DFT results

## Pt in place of one Ni atom 0.3 Å below the Ni/Si-terminated NiSi(111) surface, axes b < a < c
rev-vdW-DF2 results
remark: this method missed its lab check on pure metals
E_f(Pt_Ni) vs. solid Pt and FM bulk Ni: -0.64 eV
ΔE_seg (this site minus the equivalent site at 4.0 Å depth): -0.48 eV

## one W atom filling a single Mo vacancy 3.1 Å beneath the Si-terminated (112) facet of tetragonal-phase MoSi₂
BEEF-vdW on rescaled rev-vdW-DF2 geometries results
remark: the same calculation in rev-vdW-DF2 missed its lab check on pure metals
E_sub (W replacing Mo, solid W and Mo as references): 0.48 eV
ΔE_seg (this site minus the equivalent site at 5.0 Å depth): 0.01 eV

## Cu(110) slab with a single Ag-for-Cu substitution at 2.5 Å depth
BEEF-vdW on rescaled rev-vdW-DF2 geometries results
remark: the same calculation in rev-vdW-DF2 missed its lab check on pure metals
E_sub (Ag replacing Cu, solid Ag and Cu as references): 0.48 eV
ΔE_seg (this site minus the equivalent site at 3.7 Å depth): 0.03 eV

## Ru in place of one Al atom in the top plane of the Al/Co-terminated CoAl(110) surface
RPBE on rescaled rev-vdW-DF2 geometries results
remark: the same calculation in rev-vdW-DF2 missed its lab check on pure metals; magnetic, but relaxed without spin
E_sub (Ru replacing Al, solid Ru and Al as references): 1.97 eV

## Si in place of one Pd atom in the top plane of the Pd(100) surface
r2SCAN+rVV10 on rescaled rev-vdW-DF2 geometries results
remark: the same calculation in rev-vdW-DF2 missed its lab check on pure metals
E_sub (Si replacing Pd, solid Si and Pd as references): -2.37 eV
ΔE_seg (this site minus the equivalent site at 3.9 Å depth): -0.32 eV

## As in place of one Ir atom 0.8 Å below the Si-terminated IrSi(011) surface, axes b < a < c, As relaxes off the site
r2SCAN+rVV10 on rescaled rev-vdW-DF2 geometries results
remark: the same calculation in rev-vdW-DF2 missed its lab check on pure metals; metastable, as the impurity lies lower away from the site
substitutional incorporation energy (As source: gaseous AsH₃ minus 3/2 H₂, Ir sink: crystalline Ir): 0.40 eV

## Mo(111) slab with a single Zn-for-Mo substitution at 5.2 Å depth
r2SCAN+rVV10 on rescaled rev-vdW-DF2 geometries results
remark: the same calculation in rev-vdW-DF2 missed its lab check on pure metals
E_sub (Zn replacing Mo, solid Zn and Mo as references): 0.96 eV

## substitutional C on one Si site 3.1 Å below the Si-terminated PtSi(011) surface, axes b < a < c, C relaxes off the site
BEEF-vdW on rescaled rev-vdW-DF2 geometries results
remark: the same calculation in rev-vdW-DF2 missed its lab check on pure metals
substitutional defect formation energy (μ_C from gaseous CH₄ minus 2 H₂, μ_Si from bulk solid Si): 5.09 eV
ΔE_seg (this site minus the equivalent site at 5.1 Å depth): 0.40 eV

## Ir in place of one Ti atom 1.0 Å below the Si-terminated C54-TiSi2(111) surface, axes a < b < c
BEEF-vdW on rescaled rev-vdW-DF2 geometries results
remark: the same calculation in rev-vdW-DF2 missed its lab check on pure metals; the clean surface is partly reconstructed
E_sub (Ir replacing Ti, solid Ir and Ti as references): -0.13 eV
ΔE_seg (this site minus the equivalent site at 4.7 Å depth): -1.05 eV

## substitutional Ta atom in the top layer of Ru(101̄0)
BEEF-vdW on rescaled rev-vdW-DF2 geometries results
remark: the same calculation in rev-vdW-DF2 missed its lab check on pure metals
E_sub (Ta replacing Ru, solid Ta and Ru as references): -0.90 eV
ΔE_seg (this site minus the equivalent site at 4.6 Å depth): -0.12 eV

## Sn in place of one Si atom in the top plane of the Ru/Si-terminated CsCl-type RuSi(110) surface
RPBE on rescaled rev-vdW-DF2 geometries results
remark: the same calculation in rev-vdW-DF2 missed its lab check on pure metals
impurity formation energy E_form for Sn in place of Si, relative to the elemental solids α-Sn and Si: -0.19 eV
ΔE_seg (this site minus the equivalent site at 4.2 Å depth): -2.51 eV

## Ge in place of one Ni atom 0.2 Å below the Al/Ni-terminated NiAl(110) surface, Ge relaxes off the site
r2SCAN+rVV10 on rescaled rev-vdW-DF2 geometries results
remark: the same calculation in rev-vdW-DF2 missed its lab check on pure metals
E_f(Ge_Ni) vs. solid Ge and FM bulk Ni: 0.52 eV
ΔE_seg (this site minus the equivalent site at 4.2 Å depth): -2.06 eV